Computed values

[PBEsol on rescaled r2SCAN geometries] N1 W1 (space group Pm-3m), chlorine at an interstitial site, Cl takes a site of N and pushes that atom out, under 1 bar each of HCl and H2, if no compound forms (remark: not checked against measurements; the lowest interstitial has a host atom off its site, which may take a high barrier to reach; in the undisturbed crystal it would dissolve less, bind to vacancies much more strongly and perhaps move faster): log₁₀ solubility of Cl (Cl/host atomic ratio) at 100 °C = -57.7, log₁₀ solubility of Cl (Cl/host atomic ratio) at 400 °C = -34.1, log₁₀ solubility of Cl (Cl/host atomic ratio) at 800 °C = -23.0
[HSE06-D3(BJ)//r2SCAN+rVV10] HfF4 (-111) surface, reaction Hf(acac)* + F* + Sn(acac)2(g) → Hf(acac)2* + SnF(acac)(g) at a top Hf atom (originally bonded to 6 F), 1.78 nm² cell (remark: not checked against measurements): ligand uptake energy (negative = exothermic) = -0.73 eV
[rev-vdW-DF2//r2SCAN+rVV10] HNMe2 adsorbed on bare tetragonal SrTiO3(001), SrO-ended, coverage 0.83 per nm², intact (remark: the real surface's reconstruction is left out): E_slab+ads − E_slab − E_ads,free = -0.79 eV
[TASK on r2SCAN+rVV10 geometries] 2H-MoTe2 (P63/mmc) with As on 1.56% of the Te sites (4.1×10²⁰ cm⁻³), bulk layered crystal, periodic array of neutral dopants, at the undoped r2SCAN+rVV10 lattice, no spin-orbit coupling (remark: not checked against measurements): separation of the K conduction valley above the conduction band edge in the pristine host = 0.027 eV, shift on doping of the K conduction valley relative to the conduction band minimum = -0.020 eV, depth of the valence valley at K below the valence band edge in the undoped host = 0.038 eV, doping-induced change in the K valence valley depth beneath the valence band top = 0.057 eV
[HSE06 ΔSCF on r2SCAN geometries] amorphous phase of InGaZnO4 (3 K/ps quench), nearest metal to an H on metal at an O vacancy holding one H (charge -1; with two electrons trapped on metals) (remark: not checked against measurements; a learned potential made the glass; some sites may ionize in a larger cell; some sites include a lasting rearrangement of the glass; most sites are probably less stable than at charge +1): 1σ width of the Zn 2p core-level shift (CLS) distribution for the 14 sites where that species is Zn = 0.20 eV
[r²SCAN] a-InGaZnO (In:Ga:Zn = 10:1:1), In atom (bonded to 5 O and 1 H; to 5 O without the defect; 2.12 Å from the defect) at interstitial H (charge -1; as H on metal; nearest metals In at 1.9 Å, In at 2.1 Å, Ga at 2.3 Å, Ga at 2.6 Å and In at 2.8 Å) (remark: such values missed their lab check, which had only other elements; a learned potential made the glass; usually not the lowest form at this charge): ¹¹⁵In quadrupolar coupling constant C_Q = -210 MHz, quadrupole asymmetry parameter η = 0.60
[ωB97X-D3(BJ)] gas-phase ligand exchange Rh(Me-amd)(CO)2 + SiH3N(CH3)2 → Rh(N(CH3)2)(CO)2 + SiH3N(C(CH3)(NCH3))(CH3), Me-amd: N,N'-dimethylacetamidinate: newly formed Rh–N bond distance in product 1 = 1.91 Å, Rh-N Mayer BO (bond formed, product 1) = 0.80, Hirshfeld stockholder charge on the first product's rhodium atom = 0.22 e, distance between the newly bonded Si and N atoms in the second product = 1.76 Å, second-product Mayer bond order for the newly created Si–N bond = 1.14, charge on the silicon centre in the second product by Hirshfeld partitioning = 0.32 e
[HISS + transition-state theory with a kT/h prefactor] near-interfacial V_O in Si0.75Ge0.25(001)/SiO2/HfO2 (Si0.75Ge0.25 pseudomorphic to Si), 0.3 Å into the Si0.75Ge0.25 from interface 1, the upper (001) face of Si0.75Ge0.25 against SiO2, total charge 0, reaction: Si-Si + H2 → Si-H + H-Si (remark: one path at one site in one model; not checked against measurements): common logarithm of the forward rate coefficient in s⁻¹, with zero-point correction, at 125 °C = -18.8, common logarithm of the forward rate coefficient in s⁻¹, with zero-point correction, at 400 °C = -5.6, log10 of the backward rate constant in s⁻¹, including ZPE correction, at 125 °C = -9.4, log10 of the backward rate constant in s⁻¹, including ZPE correction, at 400 °C = -0.1
[r2SCAN+rVV10//rev-vdW-DF2] F adatom on Al-terminated NiAl(100) (remark: the same calculation in rev-vdW-DF2 missed its lab check on binding energies): Gibbs free energy change on adsorption (harmonic) at 200 °C and 10 Pa = -4.98 eV, Gibbs free energy change on adsorption (harmonic) at 300 °C and 10 Pa = -4.78 eV, Gibbs free energy change on adsorption (harmonic) at 400 °C and 10 Pa = -4.57 eV
[rev-vdW-DF2] hydroxylated α-Al2O3(0001) surface with 15.3 bridging OH groups per nm², band of the rock of CH3 bonded to N (mixed with the bend of OH bonded to two Al; the 2nd highest in wavenumber of 3 such; 2 modes per cell) at the reacting site before the step O-H* + O-SiMe2(NMe2)* → (O)2SiMe2* + HNMe2 (earlier: SiMe2(NMe2)2 binds at O-H and loses NMe2 as HNMe2), 1.4 nm² cell (remark: not checked against measurements): IIR per cell (E ⊥ surface) = 2.9 km/mol
[PBEsol] Cu (space group Fm-3m), randomly distributed Cl_Cu substitutional defects, 5.8 per 100 lattice sites: crystallographic density Dx = 8.73 g/cm³, volume dilatation referred to a perfect lattice of as many sites (uncertain by no less than 0.5 percentage points) = 4.6 %
[PBEsol ΔSCF on r2SCAN+rVV10 geometries] clean Al(111), Cl atom (in Cl4Ta; bonded to Ta, and to Al of the surface; one of 2 alike) of the adsorbed product of the step TaCl5 → TaCl4* + Cl*, coverage 0.91 per nm² (remark: its lab check passed, but had no case like this; the product may have lower forms): Cl 2p3/2 BE (vs. EF, one-point calibration to experiment) = 199.15 eV
[r²SCAN] a-InGaZnO (In:Ga:Zn = 2:1:3), Zn atom (bonded to 4 O; 2.55 Å from the defect) (the lower in shift of 2 such) at interstitial H (charge -1; as a hydroxyl; nearest metals Zn at 2.6 Å, Zn at 2.6 Å, In at 2.6 Å, In at 2.8 Å and In at 2.8 Å) (remark: not checked against measurements; a learned potential made the glass; it may ionize in a larger cell; metals trap two of the electrons, and in HSE06 such forms are almost never as stable as charge +1; includes a lasting rearrangement of the glass; without the cell's charged background, about 0.2 eV higher per unit of positive charge; with the core hole its sign may differ): initial-state Zn 1s binding energy relative to the average for zinc in the defect-free film = -0.02 eV, Zn 1s BE shift (initial state only, same atom, defective minus pristine) = 0.05 eV
[HSE06] bixbyite In2O3, technetium substituting for indium, on the In site with 6 O neighbours at a mean 2.19 Å, net spin 1 μB at charge +3 and 2 μB at charge +2 (remark: such values missed their lab check): relaxation energy in charge state +3, from the equilibrium geometry of charge state +2 = 0.95 eV, S (q = +3, from the q = +2 geometry) = 23, effective vibrational quantum ħΩ at charge +3 along the generalized coordinate Q between charge states +3 and +2 = 36 meV, relaxation energy in charge state +2, from the equilibrium geometry of charge state +3 = 1.03 eV, S (q = +2, from the q = +3 geometry) = 27, effective vibrational quantum ħΩ at charge +2 along the generalized coordinate Q between charge states +3 and +2 = 35 meV
[PBE0-D3(BJ)//ωB97X-D3(BJ)] product complex of the vapor-phase ligand redistribution GaHF2 + SiH4 → GaH2F + SiH3F, singlet (remark: not checked against measurements): relative enthalpy at 298 K (vs. separated reactants) = -68.4 kJ mol⁻¹
[TASK on r2SCAN geometries] P4̅m2 InAlP2 with Ge at 1.4×10²¹ cm⁻³ on 6.25% of P sites, ordered alloy, periodic array of neutral dopants, at the undoped r2SCAN lattice, no spin-orbit coupling (remark: not checked against measurements; its carriers are neither clearly free nor bound): doping-induced shift of the lowest level of the split conduction band edge (minority spin) = 0.032 eV, spectral wt. (lowest CB-edge sublevel, minority spin) = 48 %, change in energy with doping of the next-to-lowest level split from the bottom of the conduction band, for minority spin = 0.078 eV, minority-spin spectral weight of the second-lowest CBM sublevel = 49 %